Computed values

ReRu3 in P63/mmc, (0001) surface, 6.5 Å film
functional: DFT (PBE)
average nearest-neighbor distance ⟨d_NN⟩: 2.596 Å
slab thickness between the outermost nuclei: 4.167 Å
minimum interatomic distance: 2.583 Å

orthorhombic Ag2SO4 in Fddd, (010) surface, 14.2 Å film
functional: r2SCAN meta-GGA
average nearest-neighbor distance ⟨d_NN⟩: 1.732 Å
slab thickness between the outermost nuclei: 12.77 Å
minimum interatomic distance: 1.474 Å

ordered Cd0.5Zn0.5O (11-20) in R3m, No. 160, 5.0 Å film
functional: DFT (PBEsol)
average nearest-neighbor distance ⟨d_NN⟩: 1.947 Å
slab thickness between the outermost nuclei: 3.626 Å
minimum interatomic distance: 1.852 Å

CrNbC2, (11-20) film, about 7 Å thick (on the ordered crystal's own axes), with Hf for the outermost Cr
functional: DFT (PBE)
remark: doubtful
average nearest-neighbor distance ⟨d_NN⟩: 2.076 Å
thickness excluding van der Waals radii: 6.135 Å
separation between a replacement atom and the closest atom in the rest of the thin film: 2.161 Å